Computed values

Within r2SCAN+rVV10, a T-phase (P42/nmc) HfO2 (112) film with 8 layers of metal ions and vacuum on both sides (indexed with a = 3.6 Å, b = 3.6 Å, c = 5.2 Å, 1 × (3 O → 2 N) per face per 36 Å² cell) (remark: not checked against measurements; the film left that phase as it relaxed, and what it became depends on the search) is found to have a mean bond length of N bound to 4 cations (inside the film) of 2.14 Å and a mean Bader charge of N bound to 4 cations (inside the film) of -1.67 e.
dissociative electron ionisation of an isolated WO2I2 molecule giving neutral WO2I, I⁺ and 2 outgoing electrons was studied in r2SCAN-D4//ωB97X-D3(BJ) (remark: not checked against measurements; includes a large, rough spin-orbit shift), where its thermochemical threshold at 0 K equals 13.72 eV.